compound  case  method  remark  mean nearest-neighbour distance [angstrom]  slab thickness between the outermost nuclei [angstrom]  shortest interatomic distance d_min [angstrom]
NiAs-type chromium(II) selenide  (10-10) surface, slab thickness = 9.8 Å  PBE  not the ground state  2.630  8.780  2.622